DFT results

1. NaLiY2O4 (space group P21), neutral O vacancy (site 1 of 4), 32-atom cell: DFT-PBEsol mean outward shift of the defect site's first shell of neighbours 0.109 Å, largest shift of a host atom 0.408 Å
2. monoclinic ZrSn₃S₈ (space group C2/m, #12), V(S)[0] (site 1 of 4), 24 atoms per supercell: PBE+D3(BJ) mean outward shift of the defect site's first shell of neighbours 0.021 Å, largest shift of a host atom 0.629 Å
3. rhombohedral Hf₃MoC₄ (space group R-3m, #166), V(C)[0] (next to 6 Hf), 32 atoms per supercell: DFT-PBEsol mean outward shift of the defect site's first shell of neighbours 0.068 Å, largest shift of a host atom 0.146 Å
4. monoclinic Y₂Sc₂InN₅ (space group C2/m, #12), V(N)[0] (next to 2 Sc and 4 Y), 30 atoms per supercell: DFT-PBEsol mean outward shift of the defect site's first shell of neighbours 0.076 Å, largest shift of a host atom 0.127 Å
5. trigonal Cd₃ZnS₄ (space group P3m1, #156), V(Cd)[0] (site 3 of 3), biaxial ε∥ = -2.4%, (0001) plane in the ordered lattice's basis, cell size 32 atoms: DFT (LDA) mean outward shift of the defect site's first shell of neighbours -0.244 Å, largest shift of a host atom 0.248 Å
6. tetragonal TiGeO₄ (space group P-42₁m, #113), V(O)[0] (next to 2 Ge and 1 Ti), 24 atoms per supercell: DFT (r2SCAN) mean outward shift of the defect site's first shell of neighbours -0.023 Å, largest shift of a host atom 0.336 Å
7. tetragonal In₂AlAs₃ (space group I-4m2, #119), As(In)[0], 30 atoms per supercell: DFT-PBE mean outward shift of the defect site's first shell of neighbours -0.018 Å, largest shift of a host atom 0.031 Å
8. WN (space group P63/mmc), neutral N vacancy, 32-atom cell: DFT-PBEsol mean outward shift of the defect site's first shell of neighbours -0.030 Å, largest shift of a host atom 0.042 Å
9. monoclinic SnPt₃SSe₇ (space group Pm, #6), V(Pt)[0] (next to 1 S and 5 Se), 24 atoms per supercell: PBE+D3(BJ) mean outward shift of the defect site's first shell of neighbours -0.098 Å, largest shift of a host atom 0.526 Å
10. α-quartz GeO2 (space group P3121), neutral O vacancy, 27-atom cell: DFT-PBEsol mean outward shift of the defect site's first shell of neighbours -0.278 Å, largest shift of a host atom 0.364 Å
11. trigonal InGa₃N₄ (space group P3m1, #156), V(N)[0] (site 3 of 4), 32 atoms per supercell: DFT-PBEsol mean outward shift of the defect site's first shell of neighbours -0.029 Å, largest shift of a host atom 0.139 Å
12. ScInO3 (space group R-3), neutral In-on-Sc antisite, 40-atom cell: DFT (r2SCAN) mean outward shift of the defect site's first shell of neighbours 0.046 Å, largest shift of a host atom 0.061 Å
13. WMoB4 (space group P-3m1), neutral B vacancy (site 4 of 4), 48-atom cell: DFT-PBEsol mean outward shift of the defect site's first shell of neighbours -0.081 Å, largest shift of a host atom 0.081 Å
14. WMo3S8 (space group Pmm2), neutral W-on-Mo antisite (site 2 of 3), 24-atom cell: r2SCAN+D3(BJ) mean outward shift of the defect site's first shell of neighbours -0.001 Å, largest shift of a host atom 0.006 Å
15. hexagonal NbMoS₂Se₂ (space group P-6m2, #187), S(Se)[0], 24 atoms per supercell: r2SCAN+D3(BJ) mean outward shift of the defect site's first shell of neighbours -0.026 Å, largest shift of a host atom 0.059 Å
16. AlCu (space group P-1), neutral Al vacancy (next to 6 Al and 6 Cu), 30-atom cell: DFT-PBE mean outward shift of the defect site's first shell of neighbours -0.057 Å, largest shift of a host atom 0.154 Å
17. Li2Mg4PtNi (space group R-3m), neutral Li vacancy, 32-atom cell: DFT-PBE mean outward shift of the defect site's first shell of neighbours -0.113 Å, largest shift of a host atom 0.142 Å
18. monoclinic Mg₂CdZn₂O₅ (space group Cm, #8), V(Zn)[0] (site 1 of 2), 30 atoms per supercell: DFT (r2SCAN) mean outward shift of the defect site's first shell of neighbours 0.259 Å, largest shift of a host atom 0.289 Å
19. NiCu2 (space group Immm), neutral Ni vacancy, 27-atom cell: DFT (r2SCAN) mean outward shift of the defect site's first shell of neighbours -0.013 Å, largest shift of a host atom 0.024 Å
20. orthorhombic NbW₂Si₆ (space group C222, #21), V(Si)[0] (next to 3 Nb, 5 Si and 2 W), 36 atoms per supercell: DFT-PBEsol mean outward shift of the defect site's first shell of neighbours -0.042 Å, largest shift of a host atom 0.150 Å
21. hexagonal TaNbTe₄ (space group P-6m2, #187), V(Te)[0] (next to 3 Nb), 24 atoms per supercell: PBE+D3(BJ) mean outward shift of the defect site's first shell of neighbours 0.254 Å, largest shift of a host atom 0.443 Å
22. orthorhombic IrCoCu₂Al₄ (space group Cmm2, #35), V(Al)[0] (site 2 of 3), 32 atoms per supercell: DFT-PBEsol mean outward shift of the defect site's first shell of neighbours -0.026 Å, largest shift of a host atom 0.086 Å
23. trigonal Ga₃PAsSb (space group P3m1, #156), V(Ga)[0] (next to 3 P and 1 Sb), 24 atoms per supercell: DFT-PBEsol mean outward shift of the defect site's first shell of neighbours -0.504 Å, largest shift of a host atom 2.075 Å
24. trigonal CdSnSb₂ (space group P3m1, #156), V(Sb)[0] (next to 3 Cd and 1 Sn), 36 atoms per supercell: DFT-PBEsol mean outward shift of the defect site's first shell of neighbours 0.049 Å, largest shift of a host atom 0.612 Å
25. rhombohedral SrMgSeTe (space group R3m, #160), V(Te)[0], 28 atoms per supercell: DFT-PBE mean outward shift of the defect site's first shell of neighbours -0.283 Å, largest shift of a host atom 0.602 Å
26. ThAl4C4 (space group I4/m), neutral C vacancy, 27-atom cell: DFT (r2SCAN) mean outward shift of the defect site's first shell of neighbours 0.091 Å, largest shift of a host atom 0.233 Å
27. tetragonal EuY₂Se₄ (space group I-42d, #122), V(Se)[0], 28 atoms per supercell: DFT-PBE mean outward shift of the defect site's first shell of neighbours -0.019 Å, largest shift of a host atom 0.230 Å
28. trigonal Mg₂STe (space group P3m1, #156), V(Te)[0], 36 atoms per supercell: DFT (r2SCAN) mean outward shift of the defect site's first shell of neighbours -0.158 Å, largest shift of a host atom 0.879 Å
29. monoclinic InAl₅N₆ (space group Cm, #8), V(N)[0] (site 5 of 6), 36 atoms per supercell: DFT-PBE mean outward shift of the defect site's first shell of neighbours -0.034 Å, largest shift of a host atom 0.320 Å
30. Mg3Zn2O5 (space group R-3m), neutral Mg-on-Zn antisite, 40-atom cell: DFT-PBEsol mean outward shift of the defect site's first shell of neighbours -0.021 Å, largest shift of a host atom 0.026 Å
31. monoclinic Zr₂N₂O (space group P2₁/m, #11), V(O)[0], 40 atoms per supercell: DFT-PBE mean outward shift of the defect site's first shell of neighbours -0.059 Å, largest shift of a host atom 0.502 Å
32. tetragonal InAlP₂ (space group P-4m2, #115), P(Al)[0], 32 atoms per supercell: DFT-PBE mean outward shift of the defect site's first shell of neighbours 0.043 Å, largest shift of a host atom 0.047 Å